DFT results

compound & functional & remark & share of the highest filled state on In [%] & share of the highest filled state on Al [%] & share of the highest filled state on O [%] \\
\hline
amorphous In-Al oxide (In:Al = 2:1) & hybrid DFT (HSE06) & a learned potential made the glass; not checked against measurements & 4 & 1 & 95 \\